clean W(110), reaction Hf(NEtMe)4 → C12H31HfN4* + H* (by C-H scission; Hf(NEtMe)4 = tetrakis(ethylmethylamido)hafnium) at a full inhibitor layer of pyridine (bound by pyridine → C5H4N* + ½ H2; 4.7 per nm²), less one molecule per cell,, supercell area of 1.48 nm²; r2SCAN+rVV10 (remark: the inhibitors move aside, over an unknown barrier); d$_{TS}$(C–H), reacting atoms 1.56 Å; d$_{TS}$(H–W), reacting atoms 2.72 Å; d$_{TS}$(C–W), reacting atoms 2.50 Å
bare WC(0001), ending in W, reaction Ru(EtCp)2 → C14H17Ru* + H* (by C-H scission; Ru(EtCp)2 = bis(ethylcyclopentadienyl)ruthenium) at a full inhibitor layer of aniline (bound by aniline → C6H6N* + ½ H2; 3.4 per nm²), supercell area of 0.88 nm²; r2SCAN+rVV10 (remark: an unconfirmed saddle; other bonds change too); d$_{TS}$(C–H), reacting atoms 1.59 Å; d$_{TS}$(H–W), reacting atoms 1.85 Å; d$_{TS}$(C–W), reacting atoms 2.50 Å
pristine (100) surface of TiN, reaction Mo(C6H6)2 → C12H11Mo* + H* (by C-H scission, on the surface's metal atoms) at a full inhibitor layer of aniline (bound by aniline → C6H6N* + ½ H2; 4.5 per nm²), less one molecule per cell,, supercell area of 1.78 nm²; r2SCAN+rVV10 (remark: other bonds change too); d$_{TS}$(C–H), reacting atoms 1.51 Å; d$_{TS}$(H–Ti), reacting atoms 2.58 Å; d$_{TS}$(C–Ti), reacting atoms 2.36 Å
clean Ru(0001), reaction Hf(NEtMe)4 → C12H31HfN4* + H* (by C-H scission; Hf(NEtMe)4 = tetrakis(ethylmethylamido)hafnium) at a full inhibitor layer of aniline (bound by aniline → C6H6N* + ½ H2; 1.9 per nm²), less one molecule per cell,, supercell area of 1.57 nm²; r2SCAN+rVV10; d$_{TS}$(C–H), reacting atoms 1.53 Å; d$_{TS}$(H–Ru), reacting atoms 1.61 Å; d$_{TS}$(C–Ru), reacting atoms 2.27 Å
bare Co(0001), reaction Ru(EtCp)2 → C14H17Ru* + H* (by C-H scission; Ru(EtCp)2 = bis(ethylcyclopentadienyl)ruthenium) at a full inhibitor layer of acetic acid (bound by AcOH → C2H3O2* + ½ H2; 6.8 per nm²), less one molecule per cell,, 1.47 nm² cell; r2SCAN+rVV10; d$_{TS}$(C–H), reacting atoms 1.71 Å; d$_{TS}$(H–Co), reacting atoms 1.83 Å; d$_{TS}$(C–Co), reacting atoms 2.21 Å
clean Mo(110), reaction Ru(tmm)(CO)3 → C7H5O3Ru* + H* (by C-H scission; Ru(tmm)(CO)3 = tricarbonyl(trimethylenemethane)ruthenium) at a full inhibitor layer of acetylacetone (enol) (bound by Hacac → C5H7O2* + ½ H2; 3.3 per nm²), supercell area of 1.54 nm²; r2SCAN+rVV10; d$_{TS}$(C–H), reacting atoms 1.42 Å; d$_{TS}$(H–Mo), reacting atoms 1.88 Å; d$_{TS}$(C–Mo), reacting atoms 2.38 Å
clean Cu(111), reaction Hf(NMe2)4 → C8H23HfN4* + H* (by C-H scission; Hf(NMe2)4 = tetrakis(dimethylamido)hafnium) at a full inhibitor layer of acetic acid (bound by AcOH → C2H3O2* + ½ H2; 6.7 per nm²), supercell area of 1.48 nm²; r2SCAN+rVV10 (remark: the inhibitors move aside, over an unknown barrier); d$_{TS}$(C–H), reacting atoms 1.49 Å; d$_{TS}$(H–Cu), reacting atoms 2.46 Å; d$_{TS}$(C–Cu), reacting atoms 2.97 Å
pristine (110) surface of NiAl, reaction Hf(NMe2)4 → C8H23HfN4* + H* (by C-H scission; Hf(NMe2)4 = tetrakis(dimethylamido)hafnium) at a full inhibitor layer of aniline (bound by aniline → C6H6N* + ½ H2; 4.3 per nm²), less one molecule per cell,, supercell area of 0.92 nm²; r2SCAN+rVV10; d$_{TS}$(C–H), reacting atoms 1.89 Å; d$_{TS}$(H–Al), reacting atoms 2.37 Å; d$_{TS}$(C–Al), reacting atoms 3.14 Å